compound	space group	system	theory	calculated band gap [eV]
AgIn3(11-20)	P-6m2	6.5-Å-thick slab	HSE06	0.00
ZrTiSn	-	(001) film, about 8 Å thick (on the ordered crystal's own axes), with Pb for the outermost Sn	WC	0.00
PtPd3Te8	P-3m1	-	PBEsol	0.00
SrMgZn2F8(0 1 0)	Cmmm	7.0-Å-thick slab	vdW-DF3-opt1	4.58
YInSe3(1 0 0)	P21/m	20.9-Å-thick slab	HSE06	2.48
Ca3W2N6	I4/mmm	-	HISS+SOC	0.00
ordered Sr0.5Ca0.5Te2	P4/nbm	-	r²SCAN	0.42
Pd3Ag2Sn(0 0 1)	P2/m	20.8-Å-thick slab	HSE06	0.00
VRh(1 0 1)	P4/mmm	4.3-Å-thick slab	HSE06	0.00
ThZn4(1 0 0)	I4/mmm	4.2-Å-thick slab	HSE06	0.00
AgHS	Aem2	sheet, 4 layers	MGGAC	2.10
monoclinic aluminum orthoniobate(1 1 0)	C2/m	7.2-Å-thick slab	HSE06	5.41
NiHfAs2	-	(100) film, around 10 Å in thickness, indices relative to the ordered structure's axes, outermost As exchanged for P	HSEsol	0.00
Ti2AlO5	Cmcm	-	HSE06	0.00
half-Heusler NaCdAs(1 1 0)	-	13.8-Å-thick slab	HISS	0.89
Ti2Pt2In(1 0 0)	P4/mbm	11.0-Å-thick slab	HSE06	0.00
LaAu3Al3	-	(100) film, about 9 Å thick (on the ordered crystal's own axes), with Ga for the outermost Al	HSE06	0.00
V3Cr2Al	P4/mmm	-	r²SCAN	0.00
Zr4C3P(11-20)	R-3m	5.1-Å-thick slab	HSE06	0.00
Cs2NaMnH6(11-20)	P-3m1	6.2-Å-thick slab	HSE06	1.66
Ir2CoZn	I-4m2	-	HSE06	0.00
Bi3AsS3(0 1 0)	P21/m	4.1-Å-thick slab	HSE06	1.48
Ag4Al5(1 0 0)	I4/mmm	12.8-Å-thick slab	PBEsol	0.00
RbTlI2	R3m	(11-20) surface, 12.3 Å film	PBEsol	2.68
Sc2RuSn	-	(110) film, around 9 Å in thickness, indices relative to the ordered structure's axes, outermost Ru exchanged for Rh	PBEsol	0.00
Sc4AsSe4(1 1 0)	I4/m	6.0-Å-thick slab	r²SCAN	0.00
Bi5SbS4Te5	Cm	sheet, 1L nanosheet	LDA	0.97
Ni4Cu3Zn	I4/mmm	(100) surface, 9.9 Å film	PBEsol	0.00
NbPt6Ni2	-	(100) film, about 11 Å thick (on the ordered crystal's own axes), with Pd for the outermost Pt	PBEsol	0.00
Mg3La4Ge(1 1 0)	P4/mmm	8.3-Å-thick slab	HSE12s	0.00
Y5ScN6	C2/m	-	r²SCAN	0.54
Zr2Ni2In	Cmmm	(110) surface, 15.0 Å film	MVS	0.00